Simulation summary

PbSnO₂S in P4/mmm, tetragonal
functional: LDA (VWN)
remark: doubtful
electronic DOS in a window of about ±0.2 eV centered on the Fermi energy: 0.089 states/eV per atom

Cr₄ZnSiC₂ in P-6m2, hexagonal, under biaxial strain of +1.6% in the (0001) plane, other dimensions fixed
functional: GGA-PBE
calculated bandgap energy: 0.00 eV

Al₃PAsSb in P3m1, trigonal
functional: LDA
lowest q = 0 optical phonon frequency ν_opt (minus sign if imaginary): 56.15 cm⁻¹

Co2PdNi in Cmmm
functional: MACE-MPA-0 (machine-learned potential)
compression modulus: 195 GPa

AuCu₂Sn₃ in P-3m1, trigonal
functional: GGA-PBE
formation energy: 0.00 eV/atom

ordered Sn₀.₅Si₀.₅C in R3m, rhombohedral
functional: r²SCAN
lowest q = 0 optical phonon frequency ν_opt (minus sign if imaginary): 123.7 cm⁻¹

TaSbO₅ in I4mm, tetragonal
functional: r2SCAN+rVV10
remark: doubtful
hole eff. mass (directional harmonic avg.): 1.429 m_0

ordered Hf₀.₅Zr₀.₅O₂ in Pmmn, orthorhombic, biaxial ε_∥ = +1.6%, (001) plane
functional: HSE06@PBE
calculated bandgap energy: 5.93 eV

MoAl5 in P6322
functional: LDA
remark: doubtful: it includes the strain energy of another functional's geometry
formation energy: -0.25 eV/atom

SrHg₂SnO₅ in P3m1, trigonal
functional: PBE+D3(BJ)
remark: doubtful
electronic DOS in a window of about ±0.2 eV centered on the Fermi energy: 0.119 states/eV per atom

CoZn in P-6m2, hexagonal, biaxial ε_∥ = +2.25%, (0001) plane
functional: CHGNet 0.3.0 (machine-learned potential)
remark: without LO-TO splitting
ω_max(Γ): 264 cm⁻¹

WMoCuAl₅ in P4/mmm, tetragonal, biaxial ε_∥ = +1.5%, (110) plane
functional: EAM (force field)
E_strain: 3.384 meV per atom
direction-averaged in-plane stress σ_ip (positive for tension): 2.075 GPa

In8O8STe3 in P4/mmm
functional: GGA-PBEsol
remark: without LO-TO splitting
ω_max(Γ): 579 cm⁻¹

PtNiAl₂ in Pmn2₁, orthorhombic, uniaxial [010] strain of -4.5%
functional: GGA-PBE
longest Al bond length in the first coordination shell: 2.851 angstrom
⟨ε_⊥⟩: 1.145 %

Ba2TiRuO6 in Fm-3m
functional: GGA-PBE
a-axis lattice constant: 8.047 angstrom
D_calc: 6.624 g/cm3
average nearest-neighbour interatomic distance: 2.172 angstrom

Ca3Ga in Fm-3m
functional: PET-MAD-S 1.6 (machine-learned potential)
cell volume per atom: 30.0 Å³ per atom